First-principles data

formula; symmetry; system; functional; result; experimental value
BaAu5 intermetallic; P6/mmm; (10-10) face, 4.0-Å-thick slab; HISS; calculated band gap 0.00 eV; bulk BaAu5 (P6/mmm): band gap 0 eV (a metal, no gap)
Ni2Cu2Al3 intermetallic; R3m; -; PET-OMat-S (machine-learned potential); mean atomic volume 13.0 Å³/atom; -